At the r2SCAN+rVV10 level, BaCaMgSe3 (space group Cmcm) (remark: elastically unstable) shows a C11 of 85.1 GPa, a C12 of 29.6 GPa, a C13 of 20.9 GPa, a C22 of 65.7 GPa, a C23 of 14.3 GPa and a C33 of 59.8 GPa.
According to r²SCAN, GaS9SbY4 (space group Aea2) has a number of 5p electrons per antimony atom in filled states of 2.4, a number of 3p electrons per sulfur atom in filled states of 4.7 and a sulfur 3p band centre (filled states only, valence band top at zero) of -2.02 eV.
At the r²SCAN level, RhIrGaAl (space group P4mm) shows a plasma energy of 4.63 eV, a √⟨v_F²⟩ of 6.10 ×10⁵ m/s, a λ × ρ0 of 18.2 ×10⁻¹⁶ Ω m², a lowest Drude plasma frequency of 4.30 eV, a maximum Drude plasma frequency of 4.79 eV and a product of bulk resistivity and mean free path (ρ0λ) along the optimal axis of 17.1 ×10⁻¹⁶ Ω m².
At the r²SCAN level, ScRhF6 (space group R-3) shows an energy above the hull (EAH) of 22 meV/atom, a cohesive energy of 4.85 eV/atom and a density of 4.11 g/cm3.